Computed values

We ran DFT-r2SCAN on SrMgPt2Ga in I-4m2 and found that its electronic density of states N(E$_F$) with SO coupling is 0.41 per eV per atom.
We ran DFT-r2SCAN on orthorhombic ThCo in No. 63 and found that its electronic density of states N(E$_F$) with SO coupling is 0.65 per eV per atom.